Computed values

Q: What does TASK give for Ge substituting for In near the a-HfO₂/a-In₂O₃ interface (3.1 Å from interface 1 on the amorphous In₂O₃ side) (remark: one site in one model; a metastable level in HSE06; the glass itself may hold the carrier; includes a wider rearrangement of the stack; involves a charge at which the stack's own anions bond to each other; the same calculation in HSE06 missed its lab check)?
A: The defect level (+3/+2) above EV of a-In₂O₃ is 0.94 eV.